Calculated properties

[r2SCAN+U] Rb3Sr2NpO6 [C2/m]: mean Bader basin volume (Rb) = 24.7 Å³, mean Bader basin volume (Sr) = 17.4 Å³, mean Bader basin volume (Np) = 15.5 Å³, mean Bader basin volume (O) = 16.6 Å³
[r2SCAN+rVV10] Sr3AcSb2N [Immm]: mean Bader basin volume (Sr) = 21.2 Å³, mean Bader basin volume (Ac) = 25.8 Å³, mean Bader basin volume (Sb) = 57.4 Å³, mean Bader basin volume (N) = 19.2 Å³
[r2SCAN+U] MgNb2V2O8 [C2]: mean Bader basin volume (Mg) = 5.4 Å³, mean Bader basin volume (Nb) = 9.8 Å³, mean Bader basin volume (V) = 9.7 Å³, mean Bader basin volume (O) = 15.3 Å³
[r2SCAN meta-GGA] BaIr2P2 [P3_221]: mean Bader basin volume (Ba) = 23.4 Å³, mean Bader basin volume (Ir) = 21.0 Å³, mean Bader basin volume (P) = 16.3 Å³
[r2SCAN+U] NiF2 [Pbcn]: mean Bader basin volume (Ni) = 8.7 Å³, mean Bader basin volume (F) = 12.1 Å³
[r2SCAN meta-GGA] Ag2AuZn8 [C2/m]: mean Bader basin volume (Ag) = 19.3 Å³, mean Bader basin volume (Au) = 23.2 Å³, mean Bader basin volume (Zn) = 14.4 Å³
[r2SCAN+rVV10] Ra2Cu2PuSe5 [C2/m]: mean Bader basin volume (Ra) = 30.3 Å³, mean Bader basin volume (Cu) = 14.6 Å³, mean Bader basin volume (Pu) = 20.1 Å³, mean Bader basin volume (Se) = 31.8 Å³
[r2SCAN+rVV10] La3GeS2 [P-3m1]: mean Bader basin volume (La) = 23.2 Å³, mean Bader basin volume (Ge) = 34.6 Å³, mean Bader basin volume (S) = 29.7 Å³
[r2SCAN+U] KCr2O4 [P2/m]: mean Bader basin volume (K) = 18.5 Å³, mean Bader basin volume (Cr) = 7.3 Å³, mean Bader basin volume (O) = 13.6 Å³
[r2SCAN meta-GGA] Zn2SiS4 [I-42m]: mean Bader basin volume (Zn) = 13.1 Å³, mean Bader basin volume (Si) = 5.7 Å³, mean Bader basin volume (S) = 28.2 Å³
[r2SCAN+rVV10] C9H10EuNO12 [P-1]: mean Bader basin volume (N) = 12.8 Å³, mean Bader basin volume (H) = 2.2 Å³, mean Bader basin volume (Eu) = 14.6 Å³, mean Bader basin volume (C) = 7.1 Å³, mean Bader basin volume (O) = 16.6 Å³
[r2SCAN meta-GGA] Li2AlH5 [Cmcm]: mean Bader basin volume (Li) = 3.6 Å³, mean Bader basin volume (Al) = 4.5 Å³, mean Bader basin volume (H) = 12.7 Å³
[r2SCAN+rVV10] C28H24N2O4S2 [P-1]: mean Bader basin volume (C) = 10.9 Å³, mean Bader basin volume (H) = 6.4 Å³, mean Bader basin volume (O) = 18.1 Å³, mean Bader basin volume (N) = 13.8 Å³, mean Bader basin volume (S) = 5.7 Å³
[r2SCAN meta-GGA] MgBeS2 [P-4m2]: mean Bader basin volume (Mg) = 6.1 Å³, mean Bader basin volume (Be) = 2.2 Å³, mean Bader basin volume (S) = 32.5 Å³
[r2SCAN meta-GGA] Ag7TeSe3 [Cm]: mean Bader basin volume (Ag) = 21.0 Å³, mean Bader basin volume (Te) = 32.0 Å³, mean Bader basin volume (Se) = 26.1 Å³
[r2SCAN meta-GGA] Au4InBiSb2 [I4/mmm]: mean Bader basin volume (Au) = 24.9 Å³, mean Bader basin volume (In) = 19.2 Å³, mean Bader basin volume (Bi) = 24.0 Å³, mean Bader basin volume (Sb) = 23.2 Å³